compound  space group  method  energy of formation [eV per atom]
ZnAu$_{14}$Cr  Amm2  r2SCAN  -0.03